Simulation summary

When strontium gold indium nitride (Sr$_{8}$Au$_{3}$In$_{4}$N$_{5}$) (space group Immm, orthorhombic) is calculated with DFT-r2SCAN, the DOS at the Fermi level is 0.15 per eV per atom.

When intermetallic Nb$_{8}$Mo (space group I4/mmm, tetragonal) is calculated with DFT-r2SCAN, the DOS at the Fermi level is 1.24 per eV per atom.

When intermetallic Y$_{2}$Pd$_{3}$CuGa$_{4}$ (space group P-4m2, tetragonal) is calculated with DFT-r2SCAN, the DOS at the Fermi level is 0.59 per eV per atom.

We ran r2SCAN+rVV10 on TeSeF (space group P-1, triclinic) and found that its DOS at the Fermi level is 0.039 per eV per atom.

We ran DFT-r2SCAN on Zr5FeRu4 (space group P4/mmm) and found that its DOS at the Fermi level is 0.28 per eV per atom.

When titanium copper carbide (Ti$_{3}$CuC) (space group Pm-3m, cubic) is calculated with DFT-r2SCAN, the DOS at the Fermi level is 0.44 per eV per atom.

When intermetallic Pd$_{4}$CuZn$_{3}$ (space group I4/mmm, tetragonal) is calculated with DFT-r2SCAN, the DOS at the Fermi level is 0.31 per eV per atom.

We ran DFT-r2SCAN on intermetallic TaW$_{3}$ (space group P4/mmm, tetragonal) and found that its DOS at the Fermi level is 0.33 per eV per atom.

We ran DFT-r2SCAN on intermetallic Ta$_{2}$Co$_{2}$Rh (space group P4/mbm, tetragonal) and found that its DOS at the Fermi level is 0.74 per eV per atom.

We ran r2SCAN+rVV10 on lithium europium bromide (LiEuBr$_{4}$) (space group I4$_{1}$/a, tetragonal) and found that its DOS at the Fermi level is 0.61 per eV per atom.

We ran DFT-r2SCAN on intermetallic Cu$_{2}$HfSn (space group P6$_{3}$/mmc, hexagonal) and found that its DOS at the Fermi level is 0.20 per eV per atom.

When RbNiUS4 (space group P21/m) is calculated with DFT-r2SCAN, the DOS at the Fermi level is 0.23 per eV per atom.

We ran DFT-r2SCAN on intermetallic Pd$_{3}$Au$_{5}$ (space group Cmmm, orthorhombic) and found that its DOS at the Fermi level is 0.33 per eV per atom.

When yttrium nickel telluride (YNi$_{2}$Te$_{3}$) (space group P2$_{1}$/m, monoclinic) is calculated with DFT-r2SCAN, the DOS at the Fermi level is 0.77 per eV per atom.

We ran r2SCAN+rVV10 on Sn$_{2}$SbSe$_{6}$ (space group C2/m, monoclinic) and found that its DOS at the Fermi level is 0.20 per eV per atom.

We ran DFT-r2SCAN on intermetallic La$_{2}$Pd$_{2}$Ag$_{3}$ (space group C2/m, monoclinic) and found that its DOS at the Fermi level is 0.41 per eV per atom.